DFT results

r²SCAN+U predicts that CoTa3P6O24 (space group P1) has an E above hull of 0.0 meV per atom, a density ρ of 4.09 g cm⁻³ and an E_form (SOC) of -2.649 eV/atom.
r²SCAN predicts that SnPt4Sr2Si3 (space group P-4m2) has a bandwidth of hyperbolic dispersion of 0.00 eV and an average interband contribution to Im(ε) in the 800–2500 nm range of 37.